Calculated properties

## (10-1) Sr₆PtTi₅O₁₈ surface in C2/m, on: cation
DFT (r2SCAN) results
remark: with the H2O and NH3 split
ΔΔE_ads(H₂O − NH₃) at a metal/metalloid ion site: -0.66 eV

## monoclinic BaBiO3 in C2/m, (31-1) surface
DFT (r2SCAN) results
remark: with the H2O and NH3 split
ΔΔE_ads(H₂O − NH₃) at a metal/metalloid ion site: -0.45 eV